Computed values

PBEsol on rescaled r2SCAN geometries run on Cu (copper) in Fm-3m, P–P solute pair (both atoms on Cu lattice sites), 108-site supercell, pair separation 3.11 Å, lattice-site separation 2.53 Å, 4 common host neighbors (remark: the same calculation in r2SCAN missed its lab check on indium's pairs in Cu and Ag) finished: binding energy Eb (positive values indicate an attractive interaction) = -0.111 eV